Calculated properties

## SnV2O7 in Pa-3
r²SCAN results
ΔHf: -2.30 eV per atom

## trigonal Hf7 N8 Rb1 in P-3m1, no. 164
r²SCAN results
ΔHf: -1.75 eV per atom

## tetragonal Mo2 O6 Rh1 in P42/mnm, no. 136
r²SCAN results
ΔHf: -1.77 eV per atom

## tetragonal Al7 Ru5 Si1 in I4mm, no. 107
r²SCAN results
ΔHf: -0.73 eV per atom